First-principles data

[PBE0@PBE] CaO, (110) surface, d_slab = 10.2 Å: computed minimum vertical band gap = 4.343 eV [experiment: bulk CaO (NaCl structure, Fm-3m): smallest direct gap = 6.88 eV (2 K, at X)]